Within MACE-MPA-0 (machine-learned potential), WRhNi2 in P4/mmm, #123 is found to have an average volume per atom of 12.9 Å³ per atom.

Al2SeSTe in Cc, #9 was studied in DFT (LDA), where its average volume per atom equals 25.6 Å³ per atom.

FrAsH in C2/m was studied in PET-MAD-S 1.6 (machine-learned potential) (remark: doubtful: it relaxed to a cell whose proportions differ from the given one's by over 8%), where its average volume per atom equals 30.9 Å³ per atom.

BaTa2Se3S3 in Cm was studied in PET-MAD-S 1.6 (machine-learned potential), where its average volume per atom equals 28.2 Å³ per atom.